r2SCAN meta-GGA gives the jump of one solute Pd atom into a neighboring Au vacancy in gold in No. 225 (hop length 2.92 Å, hop vector (0, 0.5, 0.5) in units of the lattice vectors a, b, c) (remark: not checked against measurements) a migration energy Em of 0.84 eV. r2SCAN meta-GGA gives Rh on Ga's site in InGaZnO4 in P2/m (with its cations ordered, in its lowest form at each charge) (remark: not checked against measurements) a minimum principal component of the elastic dipole tensor, charge state +2, Fermi level at the valence band maximum (positive for expansion) of 5.1 eV, a middle of the three eigenvalues of the elastic dipole P, charge state q = +2, Fermi level pinned at the VBM, P > 0 for expansion of 7.9 eV and a P1 in the +2 charge state for EF = Ev (elastic dipole principal values ordered P1 ≥ P2 ≥ P3, positive for dilatation of the crystal) of 12.8 eV.